{"compound": "Al3N4Y", "space_group": "Cm, monoclinic", "system": "Rh incorporated on the Y sublattice, an ordered alloy", "method": "r2SCAN meta-GGA", "distance from the Rh atom to its nearest neighbour, N (charge +3) [Å]": 1.88, "displacement of the Rh atom from the lattice site (charge +3) [Å]": 0.02, "distance from the Rh atom to its nearest neighbour, N (charge +2) [Å]": 1.87, "displacement of the Rh atom from the lattice site (charge +2) [Å]": 0.06, "distance from the Rh atom to its nearest neighbour, N (charge +1) [Å]": 1.95, "displacement of the Rh atom from the lattice site (charge +1) [Å]": 0.05}